crystal  symmetry  case  theory  remark  result
gallium zinc oxide (amorphous, 2 Ga per 1 Zn)  -  O atom (neighbours Zn at 1.87 Å (which has 4 O), Ga at 1.88 Å (5 O), Zn at 1.95 Å (4 O)), pristine structure from quench run 8  r2SCAN ΔSCF  not checked against measurements; a learned potential made the glass  O 1s binding energy relative to the average for oxygen in the defect-free film -0.75 eV
hydroxylated monoclinic HfO2(-111), with 2.3 terminal OH and 2.3 bridging OH per nm²  -  O atom (in COS; bonded to C, and to Hf of the surface; accepting an H bond from O) of reacted COS (turned into CHO2S (with OH from the slab, on Hf)), coverage 0.76 per nm²  r2SCAN ΔSCF on r2SCAN+rVV10 geometries  not checked against measurements; other products may be lower  O 1s binding energy minus that of O bonded to C in gaseous COS -2.91 eV; ΔBE_initial(O 1s) vs. O bonded to C in COS(g) -1.15 eV; core-hole screening part of the O 1s CLS relative to O bonded to C in an isolated COS molecule -1.76 eV
non-crystalline Si₃N₄ functionalized with NH₂ at 4.3 groups/nm² and NH at 4.3 groups/nm²  -  O atom (in a molecule with no bond to the surface; bonded to H and C; accepting an H bond from N, donating an H bond to N) of intact adsorbed EtOH, surface concentration Γ = 0.86 nm⁻²  r2SCAN ΔSCF on r2SCAN+rVV10 geometries  not checked against measurements; one small patch, and a learned potential made the glass; the surface is metastable, as it has a lower form  O 1s XPS binding-energy shift relative to O bonded to H and C in gaseous ethanol -2.37 eV; initial-state part of the O 1s shift (relative to O bonded to H and C in gaseous EtOH) -0.62 eV; final-state (screening) part of the O 1s shift (relative to O bonded to H and C in gaseous EtOH) -1.75 eV
hydroxylated hexagonal La₂O₃(0001) with a surface OH concentration of 10.0 × 10¹⁴ cm⁻²  -  surface O atom (bonded to 2 La, and to Zr of the adsorbate; 0.2 Å below the adsorbate-free surface's top heavy atom; one of 2 alike) beside the adsorbed product of the step O-H* + O-Zr(NEtMe)3* → (O)2Zr(NEtMe)2* + HNEtMe (earlier: Zr(NEtMe)4 binds at O-H and loses NEtMe as HNEtMe), surface concentration Γ = 0.83 nm⁻²  r2SCAN ΔSCF on r2SCAN+rVV10 geometries  its lab check passed, but had no case like this; one of several forms of this termination; the surface is metastable, as it has a lower form; the substrate's O line converged slowly; the product may have lower forms; a little less sure, as it converged slowly  O 1s core-level shift with respect to the substrate line 0.35 eV; final-state term of ΔEB(O 1s) relative to the substrate peak 0.21 eV
amorphous In-Zn oxide (In:Zn = 1:2)  -  O atom (neighbours In at 2.05 Å (which has 5 O), Zn at 2.07 Å (5 O), In at 2.07 Å (6 O), Zn at 2.31 Å (4 O); 2.65 Å from the defect) at interstitial H (charge -1; as H on metal; nearest metals Zn at 1.7 Å, Zn at 1.8 Å, In at 2.9 Å, Zn at 3.0 Å and Zn at 3.2 Å)  LAK ΔSCF on r2SCAN geometries  not checked against measurements; a learned potential made the glass; usually not the lowest form at this charge; without the cell's charged background, about 0.2 eV higher per unit of positive charge  O 1s binding energy relative to the average for oxygen in the defect-free film -0.14 eV
indium zinc oxide (amorphous, 2 In per 1 Zn)  -  O atom (neighbours In at 2.06 Å (which has 6 O), In at 2.09 Å (6 O), In at 2.12 Å (6 O); 3.69 Å from the defect) at an O vacancy holding one H (charge -1; as H on metal; the missing O was bonded to 2 In and 2 Zn; nearest metals Zn at 2.1 Å, Zn at 2.2 Å, In at 2.5 Å, In at 2.5 Å and In at 3.2 Å)  LAK ΔSCF on r2SCAN geometries  not checked against measurements; a learned potential made the glass; the structure isn't a minimum in HSE06; it may ionize in a larger cell; metals trap two of the electrons, and in HSE06 such forms are almost never as stable as charge +1; includes a lasting rearrangement of the glass; without the cell's charged background, about 0.2 eV higher per unit of positive charge  O 1s binding energy relative to the average for oxygen in the defect-free film -0.29 eV
indium gallium oxide (amorphous, 3 In per 1 Ga)  -  O atom (neighbours Ga at 1.96 Å (which has 4 O), Ga at 1.97 Å (4 O), In at 2.17 Å (4 O); 2.24 Å from the defect) at an O vacancy (charge +2; the missing O was bonded to 3 In and 1 Ga; nearest metals Ga at 2.0 Å, In at 2.3 Å, In at 2.7 Å, In at 2.8 Å and In at 3.1 Å)  LAK ΔSCF on r2SCAN geometries  not checked against measurements; a learned potential made the glass; without the cell's charged background, about 0.2 eV higher per unit of positive charge  O 1s binding energy relative to the average for oxygen in the defect-free film 1.12 eV
monoclinic HfO₂(001) film on an amorphous SiO₂ substrate  -  O atom (bonded to 1 Si at 1.64 Å and 2 Hf at 2.17 to 2.27 Å; 2.1 Å from the defect's centre; 0.1 Å into the monoclinic HfO2 from the interface) at an O vacancy (charge +2; 0.7 Å into the monoclinic HfO2 from the interface) in a stack  r2SCAN ΔSCF on HSE06 geometries  atoms' shifts narrowly missed their lab check; one small model of the interface  XPS binding-energy shift of O 1s from the same atom's defect-free value 1.36 eV
gallium zinc oxide (amorphous, 1 Ga per 1 Zn)  -  O atom (neighbours Ga at 1.91 Å (which has 4 O), Zn at 1.96 Å (3 O), Zn at 2.07 Å (4 O), Zn at 2.14 Å (4 O); 3.06 Å from the defect) at an O vacancy with one H 2.2 Å away (charge -1; as H on metal; the missing O was bonded to 1 Ga and 3 Zn; the metals nearest to the vacant site are Ga at 1.5 Å, Zn at 1.7 Å, Zn at 1.8 Å, Zn at 2.0 Å and Ga at 3.3 Å)  HSE06 ΔSCF on r2SCAN geometries  not checked against measurements; a learned potential made the glass; metals trap two of the electrons; without the cell's charged background, about 0.2 eV higher per unit of positive charge  O 1s binding energy relative to the average for oxygen in the defect-free film 0.34 eV
amorphous In-Ga-Zn oxide (In:Ga:Zn = 2:1:3)  -  O atom (neighbours Zn at 1.96 Å (which has 5 O), Zn at 2.06 Å (4 O), In at 2.17 Å (5 O), In at 2.31 Å (5 O)), defect-free, quenched sample 7  HSE06 ΔSCF on r2SCAN geometries  not checked against measurements; a learned potential made the glass  O 1s binding energy relative to the average for oxygen in the defect-free film 0.19 eV
rutile germanium dioxide  -  pair made of Si incorporated on the Ge sublattice and Si incorporated on the Ge sublattice, charge 0, atom: O with 2 Si at 1.81 to 1.88 Å and 1 Ge at 1.90 Å, 1.8 Å from the defect  r2SCAN ΔSCF  such values missed their lab check  O 1s binding energy shift with respect to the pristine bulk 0.04 eV; initial-state component of the oxygen 1s XPS chemical shift, referenced to the defect-free host -0.18 eV; ΔEB(O 1s) due to final-state effects (vs. the pristine host) 0.22 eV
HfO2 on Si(001)  -  O atom (bonded to 1 P at 1.66 Å and 1 Si at 1.68 Å with an angle of 148°; bonded to the added P; at the interface) at a Si dangling bond (backed by two Si and one O) with P in place of the Si (charge 0; 0.4 Å into the Si from the interface) in a stack  r2SCAN ΔSCF on HSE06 geometries  atoms' shifts narrowly missed their lab check; one small model of the interface  XPS binding-energy shift of O 1s from the same atom's defect-free value 0.13 eV
indium gallium oxide (amorphous, 1 In per 5 Ga)  -  O atom (neighbours Ga at 1.90 Å (which has 4 O), Ga at 1.97 Å (3 O), In at 2.12 Å (6 O); 2.34 Å from the defect) at an O vacancy with one H 2.9 Å away (charge -1; as H on metal; the missing O was bonded to 4 Ga; the metals nearest to the vacant site are Ga at 1.4 Å, Ga at 1.5 Å, Ga at 2.4 Å, Ga at 3.5 Å and Ga at 3.8 Å)  LAK ΔSCF on r2SCAN geometries  not checked against measurements; a learned potential made the glass; metals trap two of the electrons, and in HSE06 such forms are almost never as stable as charge +1; without the cell's charged background, about 0.2 eV higher per unit of positive charge  O 1s binding energy relative to the average for oxygen in the defect-free film -0.96 eV
antiferrodistortive strontium titanate  -  pair made of Al incorporated on the Ti sublattice and the O vacancy, charge +1, on the O site with 2 Ti at 1.96 Å and 4 Sr at 2.76 Å, atom: O with 1 Al at 1.78 Å, 1 Ti at 1.93 Å and 4 Sr at 2.75 to 2.80 Å, 1.8 Å from the defect  HSE06 ΔSCF on r2SCAN geometries  such values missed their lab check  oxygen 1s core-electron binding energy minus its value at the same site in the defect-free lattice 0.36 eV; O 1s core-level shift with respect to the site-averaged pristine bulk value 0.37 eV
Al2O3 on As-terminated In0.5Ga0.5As(001)  -  added O atom (bonded to 1 As at 1.79 Å and 1 In at 2.08 Å with an angle of 125°; 1.5 Å into the In0.5Ga0.5As from the interface) at an As dangling bond (backed by one As, one Ga and one In) with O in place of the As (charge 0; 1.5 Å into the In0.5Ga0.5As from the interface) in a stack  PBEsol ΔSCF on HSE06 geometries  atoms' shifts narrowly missed their lab check; one small model of the interface; the alloy is an ordered stand-in; includes this model's interface dipole  O 1s binding energy shift relative to the average inside the defect-free amorphous Al₂O₃ -2.85 eV; O 1s ΔBE (initial-state part, ref. mean BE inside a-Al₂O₃ without the defect) -1.01 eV; screening contribution to the O 1s binding-energy shift with respect to the average inside the a-Al₂O₃ without the defect -1.84 eV
In-Ga-Zn oxide (amorphous, 1:1:2 metal atomic ratio)  -  O atom (neighbours Ga at 1.94 Å (which has 4 O), Zn at 2.00 Å (4 O), Zn at 2.02 Å (3 O), Zn at 2.04 Å (4 O); 2.5 Å from the defect) at an O vacancy (charge 0; the missing O was bonded to 2 In and 2 Zn; nearest metals Zn at 1.6 Å, In at 1.9 Å, In at 2.4 Å, Zn at 2.6 Å and Ga at 3.3 Å)  LAK ΔSCF on r2SCAN geometries  not checked against measurements; a learned potential made the glass  O 1s binding energy relative to the average for oxygen in the defect-free film 0.72 eV
In-Ga-Zn oxide (amorphous, 2:3:1 metal atomic ratio)  -  O atom (neighbours Ga at 1.92 Å (which has 4 O), Ga at 1.99 Å (5 O), In at 2.29 Å (5 O), In at 2.49 Å (5 O); 2.53 Å from the defect) at an O vacancy (charge +2; the missing O was bonded to 2 In and 2 Ga; nearest metals Ga at 2.1 Å, In at 2.3 Å, Ga at 2.4 Å, In at 2.7 Å and Ga at 3.3 Å)  r2SCAN ΔSCF  not checked against measurements; a learned potential made the glass; without the cell's charged background, about 0.2 eV higher per unit of positive charge  O 1s binding energy relative to the average for oxygen in the defect-free film 0.71 eV
amorphous In-Ga oxide (In:Ga = 1:1)  -  O atom (of a hydroxyl; neighbours Ga at 1.98 Å (which has 5 O), In at 2.03 Å (4 O); H at 0.990 Å; 0.99 Å from the defect) at interstitial H (charge +1; as a hydroxyl; nearest metals In at 2.4 Å, Ga at 2.4 Å, Ga at 2.5 Å, In at 2.6 Å and In at 3.8 Å)  HSE06 ΔSCF on r2SCAN geometries  a learned potential made the glass; without the cell's charged background, about 0.2 eV higher per unit of positive charge  O 1s binding energy relative to the average for oxygen in the defect-free film 1.63 eV
gallium zinc oxide (amorphous, 5 Ga per 1 Zn)  -  O atom (neighbours Ga at 1.80 Å (which has 4 O), Ga at 1.83 Å (5 O), Zn at 2.07 Å (4 O)), pristine structure from quench run 4  HSE06 ΔSCF on r2SCAN geometries  not checked against measurements; a learned potential made the glass  O 1s binding energy relative to the average for oxygen in the defect-free film -0.15 eV
In-Ga-Zn oxide (amorphous, 5:1:3 metal atomic ratio)  -  O atom (neighbours Zn at 1.92 Å (which has 4 O), Zn at 1.97 Å (4 O), Zn at 2.00 Å (4 O), In at 2.32 Å (6 O)), pristine structure from quench run 5  r2SCAN ΔSCF  not checked against measurements; a learned potential made the glass  O 1s binding energy relative to the average for oxygen in the defect-free film -0.04 eV
sandwich of non-crystalline HfO₂ between TaN(001) slabs (oxygen content raised by 4.8 atoms per nm²)  -  O atom (bonded to 1 Si at 1.64 Å and 2 Hf at 2.08 to 2.20 Å; bonded to the added Si; 4.3 Å into the amorphous HfO2 from the electrode's outer plane) at Si on Hf's site (3.0 Å into the amorphous HfO2 from the electrode's outer plane) in a stack  PBEsol ΔSCF on r2SCAN geometries  atoms' shifts narrowly missed their lab check; one small model of the interface; the stack has a lower, rebuilt form; includes a wider rearrangement of the stack; the shift's zero is unsure by a few tenths of an eV  O 1s binding energy shift with respect to the average in defect-free amorphous HfO₂ at 3–5.5 Å from the metal 0.74 eV; initial-state binding-energy shift ΔE_init of O 1s w.r.t. the site average in pristine a-HfO₂ at a distance of 3 to 5.5 Å from the metal 0.14 eV; total minus initial-state O 1s binding-energy shift, both referenced to the average 3–5.5 Å from the metal in amorphous HfO₂ without the defect 0.60 eV
α-alumina  R3̄c, rhombohedral  pair made of F incorporated on the O sublattice and Y incorporated on the Al sublattice, charge +1, atom: O with 3 Al at 1.84 to 1.94 Å and 1 Y at 2.28 Å, 2.3 Å from the defect  PBEsol ΔSCF on r2SCAN geometries  such values missed their lab check  O 1s binding energy shift with respect to the pristine bulk 0.17 eV
HfO₂/SiO₂ (IL)/Si(110)  -  O atom (bonded to 3 Hf at 2.01 to 2.07 Å; 2.4 Å from the defect's centre; 1.2 Å into the amorphous HfO2 from the SiO2/HfO2 interface nearest the channel's lower face) at interstitial H (charge -1; 0.3 Å into the amorphous HfO2 from the SiO2/HfO2 interface nearest the channel's lower face) in a stack  r2SCAN ΔSCF on HSE06 geometries  atoms' shifts narrowly missed their lab check; one small model of the interface; includes this model's interface dipole  O 1s CLS vs. the average BE in the interior of the defect-free a-SiO₂ layer atop the channel -1.98 eV
amorphous Al₂O₃ on an amorphous InGaZn₄O₇ substrate  -  O atom (bonded to 1 Al at 1.77 Å and 2 Zn at 1.88 to 2.02 Å; 2.8 Å from the defect's centre; 0.4 Å into the amorphous Al2O3 from the interface) at an O vacancy (charge 0; 0.1 Å into the amorphous Al2O3 from the interface) in a stack  HSE06 ΔSCF  atoms' shifts narrowly missed their lab check; one small model of the interface; includes a wider rearrangement of the stack  XPS binding-energy shift of O 1s from the same atom's defect-free value -0.51 eV